First-principles data

When LaGa₂Sb (P4/mmm) is calculated with GGA-PBEsol, the formation energy is -0.62 eV per atom.
We ran GGA-PBEsol on CaGaIn (P6₃/mmc) and found that its formation energy is -0.45 eV per atom.
We ran PET-OMat-S (machine-learned potential) on Tl₄CdHgSi₂Te₈ (P4̄2m) and found that its formation energy is -0.26 eV per atom.
We ran DFT-LDA on BaNi₃Si (P4/nmm) (remark: doubtful: it includes the strain energy of another functional's geometry) and found that its formation energy is -0.17 eV per atom.
When Ca₄AgAu₂Bi (R3̄m) is calculated with SOGGA11 (remark: doubtful: it includes the strain energy of another functional's geometry), the formation energy is -0.62 eV per atom.
We ran GGA-PBEsol on SnZrO3 (P4mm) and found that its formation energy is -2.49 eV per atom.
When Nb₂GeSTe (P3m1) is calculated with PET-OMAD-S (machine-learned potential) (remark: doubtful: it includes the strain energy of another functional's geometry), the formation energy is -0.52 eV per atom.
We ran r²SCAN+SOC on CuInSeS (C2) (P1 order with 50% unlike pairs) (remark: doubtful: it includes the strain energy of another functional's geometry) and found that its formation energy is -0.54 eV per atom.
When Cr2AlN (P63/mmc) is calculated with GGA-PBEsol, the formation energy is -0.44 eV per atom.
When MnPd₂Ni (P4/mmm) is calculated with PET-OMat-S (machine-learned potential) (remark: not the ground state), the formation energy is -0.09 eV per atom.
When MgCdZn₂Se₄ (I4̄m2) is calculated with r²SCAN, the formation energy is -0.77 eV per atom.
We ran rev-vdW-DF2 on Ga₄N₂PSb (R3m) and found that its formation energy is -0.16 eV per atom.
We ran MS-B86bl on Hf3IrPdIn3 (P-6) (remark: doubtful: it includes the strain energy of another functional's geometry) and found that its formation energy is -0.60 eV per atom.
When Hf₃Mn₃Ru₄Ir₂ (P4/mmm) is calculated with r²SCAN, the formation energy is -0.59 eV per atom.
We ran SCAN on SrMgIn2Ga2 (P-3m1) (remark: doubtful: it includes the strain energy of another functional's geometry) and found that its formation energy is -0.38 eV per atom.
When NaBaCoH6 (F-43m) is calculated with r²SCAN-L, the formation energy is -0.46 eV per atom.